DFT results

compound & system & functional & remark & 0 K thermochemical limit for the reaction [eV] \\
\hline
Cl⁺ fragment ion production via e⁻ + SiF2Cl2 → SiF2Cl + Cl⁺ + 2e⁻ in the gas phase & - & B2GP-PLYP-D3(BJ)//ωB97X-D3(BJ) & not checked against measurements & 17.73 \\
the gas-phase dissociative electron attachment e⁻ + NiClBr → NiCl⁻ + Br & - & B2GP-PLYP-D3(BJ)//ωB97X-D3(BJ) & not checked against measurements; a ground state's spin is unsure & 2.06 \\
the gas-phase dissociative electron attachment e⁻ + nOctSH → CH3CH2CH2CH2CH2CH2CH2⁻ + CH2SH & parent molecule: 1-octanethiol & B2GP-PLYP-D3(BJ)//ωB97X-D3(BJ) & not checked against measurements & 3.49 \\
dissociative electron attachment to gas-phase GeO(OH)2 forming OH⁻ and GeO(OH) & - & r²SCAN-D4//ωB97X-D3(BJ) & not checked against measurements & 2.10 \\
the gas-phase dissociative ionization e⁻ + TaHF2 → TaF2 + H⁺ + 2 e⁻ & - & B2GP-PLYP-D3(BJ)//ωB97X-D3(BJ) & not checked against measurements; a ground state's spin is unsure & 16.68 \\
the gas-phase dissociative ionization e⁻ + BeI2 → BeI + I⁺ + 2 e⁻ & - & ωB97M-V//ωB97X-D3(BJ) & not checked against measurements & 14.35 \\
the gas-phase dissociative electron attachment e⁻ + RuMe → Ru + CH3⁻ & - & ωB97M-V//ωB97X-D3(BJ) & not checked against measurements; an atom's spin-orbit lowering may be too small & 2.29 \\
H atom elimination from NSi2H6 upon gas-phase electron capture to leave the SiH3NSiH2⁻ anion & parent molecule: disilylaminyl radical & r²SCAN-D4//ωB97X-D3(BJ) & not checked against measurements & 0.65 \\
gas-phase ion-pair formation e⁻ + ZrCp(NMe2)3 → ZrCp(NMe2)2⁺ + NMe2⁻ + e⁻ & - & r²SCAN-D4//ωB97X-D3(BJ) & not checked against measurements & 8.15 \\
the gas-phase dissociative ionization e⁻ + FeF2(CO) → FeF2 + CO⁺ + 2 e⁻ & - & r²SCAN-D4//ωB97X-D3(BJ) & not checked against measurements & 14.45 \\
gas-phase dissociative electron attachment e⁻ + GaCl2(OiPr) → GaCl2⁻ + OiPr & - & B2GP-PLYP-D3(BJ)//ωB97X-D3(BJ) & not checked against measurements & 0.81 \\
H⁻ formation from gaseous CH3 by electron-induced ion-pair dissociation, leaving CH2⁺ & - & B2GP-PLYP-D3(BJ)//ωB97X-D3(BJ) & not checked against measurements & 14.41 \\